Compound	Space group	Theory	Remark	Mixing enthalpy with respect to Fm-3m Mg2Ge and Fm-3m Zn2Ge [meV atom⁻¹]
ordered Mg0.75Zn1.25Ge	P-43m, cubic	HSE06 hybrid DFT	doubtful: the cell and its end members may not have kept one structure	-7.498
ordered Mg0.25Zn1.75Ge	P-43m, cubic	PET-OMAD-S (machine-learned potential)	doubtful: the cell and its end members may not have kept one structure	0.022